Calculated properties

Task: estimate the r²SCAN+U result for the manganese fluoride Mn4F15 [No. 1] (remark: the magnetic order is undecided).
Answer: magnetic moment 0.68 Bohr magnetons per atom